{"compound": "SnSi7C2Ge6", "space_group": "Imm2", "method": "TPSS", "calculated E_g [eV]": 0.00}
{"compound": "Sc2SnSb", "space_group": "R-3m", "system": "on the lattice of Sc2SnAs", "method": "r2SCAN", "electronic DOS in a window of about ±0.2 eV centered on the Fermi energy [states/eV per atom]": 0.328, "average Fermi velocity [10⁵ m/s]": 6.558}
{"compound": "RuCuP", "space_group": "F-43m", "system": "on the lattice of RuPdP", "method": "r2SCAN", "average nearest-neighbor distance [angstrom]": 2.407, "average Cu-site bond length (4 nearest neighbors) [angstrom]": 2.407}
{"compound": "VAg", "space_group": "Pmma", "method": "optB88-vdW", "calculated E_g [eV]": 0.00}
{"compound": "SrCd2PtPb", "space_group": "I4mm", "method": "LDA", "electronic DOS in a window of about ±0.2 eV centered on the Fermi energy [states/eV per atom]": 0.551}
{"compound": "La2InFeO6", "space_group": "R-3", "method": "SCAN", "remark": "not the ground state", "total magnetic moment per atom [μB/atom]": 0.50}
{"compound": "V-phase Sc2AlSi2", "method": "LDA", "remark": "doubtful", "electronic DOS in a window of about ±0.2 eV centered on the Fermi energy [states/eV per atom]": 0.329}
{"compound": "ZnSnF6", "space_group": "R-3", "system": "+3% biaxial strain in the (0001) plane, other dimensions held", "method": "HSE06+BSE", "lowest direct exciton binding energy [eV]": 1.239, "refractive index at λ = 589 nm from the Bethe–Salpeter equation": 1.535}
{"compound": "Sc2SnS4", "space_group": "R-3m", "method": "M08-SO", "remark": "doubtful: the k-points may have missed a band edge, or a crossing of bands", "calculated minimum vertical band gap [eV]": 1.928}
{"compound": "HgInBr", "space_group": "F-43m", "method": "B1WC", "calculated minimum vertical band gap [eV]": 2.820}
{"compound": "ordered BeZnTe0.5Se1.5", "space_group": "Pm", "method": "HSE12", "calculated minimum vertical band gap [eV]": 2.644}
{"compound": "Ta2GaC MAX phase", "space_group": "P6_3/mmc", "system": "+2.4% biaxial strain in the (0001) plane, other dimensions held", "method": "SevenNet-l3i5 (machine-learned potential)", "lowest optical-branch frequency at the BZ center (negative for an imaginary mode) [1/cm]": 47.27}